Computed values

r2SCAN run on substitutional N on the O site in amorphous In-Ga-O (In:Ga = 1:2), charge -1, as a nitride ion, with N bonded to Ga at 1.86 Å, Ga at 2.00 Å, In at 2.11 Å, In at 2.24 Å (remark: a learned potential made the glass) finished: ω_max of the defect (harmonic, host fixed) = 678 cm^-1, QTAIM charge of that N atom = -1.59 e
r2SCAN run on substitutional fluorine impurity (F_O) in low-density (4.75 g cm⁻³) amorphous InGaZnO4, charge -1, as a fluoride ion, with two electrons trapped near it, with F bonded to Ga at 1.96 Å, In at 2.29 Å (remark: a learned potential made the glass; in a larger cell the conduction band may take its electrons; the ion has left its site, so it's more like an interstitial near a neutral vacancy) finished: ω_max of the defect (harmonic, host fixed) = 372 cm^-1, QTAIM charge of that F atom = -0.81 e
r2SCAN run on a-InGaZnO (In:Ga:Zn = 2:1:1) with one O atom replaced by F, charge -1, as a fluoride ion, with two electrons trapped near it, with F bonded to In at 2.22 Å, In at 2.25 Å, Zn at 2.25 Å (remark: a learned potential made the glass; in a larger cell the conduction band may take its electrons) finished: ω_max of the defect (harmonic, host fixed) = 329 cm^-1, QTAIM charge of that F atom = -0.81 e
r2SCAN run on F on O's site in amorphous Ga-Zn oxide (Ga:Zn = 1:2), charge +1, as a fluoride ion, with F bonded to Zn at 2.14 Å, Zn at 2.16 Å, Zn at 2.17 Å, Zn at 2.24 Å (remark: a learned potential made the glass) finished: ω_max of the defect (harmonic, host fixed) = 293 cm^-1, QTAIM charge of that F atom = -0.81 e
r2SCAN run on a-InGaZnO (In:Ga:Zn = 3:2:1) with one O atom replaced by Cl, charge +1, as a chloride ion, with Cl bonded to In at 2.45 Å, Ga at 2.61 Å, In at 2.64 Å (remark: a learned potential made the glass) finished: ω_max of the defect (harmonic, host fixed) = 312 cm^-1, QTAIM charge of that Cl atom = -0.68 e
r2SCAN run on a-InGaZnO (In:Ga:Zn = 1:3:6) with one O atom replaced by F, charge: +1, species: fluoride, F neighbors: Ga 1.89 Å, In 2.27 Å (remark: a learned potential made the glass) finished: ω_max of the defect (harmonic, host fixed) = 408 cm^-1, QTAIM charge of that F atom = -0.78 e
r2SCAN run on a-InGaZnO (In:Ga:Zn = 2:2:1) with one O atom replaced by F, charge -1, as a fluoride ion, with two electrons trapped near it, with F bonded to In at 2.21 Å, In at 2.24 Å (remark: a learned potential made the glass) finished: ω_max of the defect (harmonic, host fixed) = 326 cm^-1, QTAIM charge of that F atom = -0.81 e
r2SCAN run on F_i in a-In-Ga-Zn-O (In:Ga:Zn = 1:1:2), charge: -1, species: fluoride, F neighbors: Zn 2.05 Å, In 2.12 Å (remark: a learned potential made the glass) finished: ω_max of the defect (harmonic, host fixed) = 427 cm^-1, QTAIM charge of that F atom = -0.81 e
r2SCAN run on O_i in a-In-Ga-Zn-O (In:Ga:Zn = 5:1:3), charge -2, as an oxide ion, with O bonded to Ga at 1.92 Å, Zn at 2.15 Å, In at 2.23 Å, In at 2.38 Å (remark: a learned potential made the glass) finished: ω_max of the defect (harmonic, host fixed) = 516 cm^-1, QTAIM charge of that O atom = -1.33 e
r2SCAN run on interstitial oxygen in amorphous indium gallium oxide (In:Ga = 1:5), charge -2, as an oxide ion, with O bonded to Ga at 1.87 Å, Ga at 1.91 Å, Ga at 1.96 Å (remark: a learned potential made the glass) finished: ω_max of the defect (harmonic, host fixed) = 654 cm^-1, QTAIM charge of that O atom = -1.33 e
r2SCAN run on a-InGaZnO (In:Ga:Zn = 4:1:1) with one O atom replaced by N, -1 charge state, nitride N coordinated by one Zn (1.99 Å) and three In (2.14, 2.15, 2.24 Å) (remark: a learned potential made the glass) finished: ω_max of the defect (harmonic, host fixed) = 609 cm^-1, QTAIM charge of that N atom = -1.54 e
r2SCAN run on interstitial fluorine in amorphous gallium zinc oxide (Ga:Zn = 1:5), -1 charge state, F as fluoride coordinated to three Zn atoms at 2.00, 2.14 and 2.37 Å (remark: a learned potential made the glass) finished: ω_max of the defect (harmonic, host fixed) = 377 cm^-1, QTAIM charge of that F atom = -0.81 e
r2SCAN run on N on O's site in amorphous In-Zn oxide (In:Zn = 1:2), charge -1, as a nitride ion, with N bonded to Zn at 1.93 Å, Zn at 1.96 Å, In at 2.11 Å, In at 2.26 Å (remark: a learned potential made the glass) finished: ω_max of the defect (harmonic, host fixed) = 646 cm^-1, QTAIM charge of that N atom = -1.53 e
r2SCAN run on F on O's site in amorphous In-Ga-Zn oxide (In:Ga:Zn = 1:2:1), charge -1, as a fluoride ion, with two electrons trapped near it, with F bonded to Ga at 1.97 Å, Ga at 2.22 Å, In at 2.49 Å (remark: a learned potential made the glass; in a larger cell the conduction band may take its electrons) finished: ω_max of the defect (harmonic, host fixed) = 351 cm^-1, QTAIM charge of that F atom = -0.83 e
r2SCAN run on interstitial fluorine in amorphous indium gallium oxide (In:Ga = 2:1), -1 charge state, F as fluoride coordinated to three In atoms at 2.25, 2.25 and 2.42 Å (remark: a learned potential made the glass) finished: ω_max of the defect (harmonic, host fixed) = 328 cm^-1, QTAIM charge of that F atom = -0.80 e
r2SCAN run on Cl on O's site in amorphous In2O3, charge +1, as a chloride ion, with Cl bonded to In at 2.38 Å, In at 2.45 Å, In at 2.81 Å, In at 2.82 Å (remark: a learned potential made the glass) finished: ω_max of the defect (harmonic, host fixed) = 392 cm^-1, QTAIM charge of that Cl atom = -0.65 e